Simulation summary

orthorhombic Ni5Fe (space group Pmmm, orthorhombic) by PBEsol -> lattice parameter along the a axis 2.459 angstrom, length of lattice vector b 3.475 angstrom, unit-cell parameter c 7.381 angstrom, mass density 9.196 g/cc, mean NN distance 2.453 angstrom, shortest nearest-neighbor distance 2.451 angstrom
Cd2MgCl6, 2D sheet by HSE06 -> lattice parameter along the a axis 3.796 angstrom, length of lattice vector b 19.83 angstrom, geometric thickness (center to center of the outermost atoms) 2.886 angstrom
TiPtCu4 (space group F-43m) by r2SCAN -> lattice parameter along the a axis 6.721 angstrom
trigonal Ge3Si8C (space group P3m1, trigonal), Sn replacing Si (site 5 of 8), 1 in 32 by r2SCAN -> lattice parameter along the a axis 3.797 angstrom, unit-cell parameter c 18.67 angstrom, average bond length at the dopant site (4 nearest neighbors) 2.513 angstrom, volume change per atom 1.354 %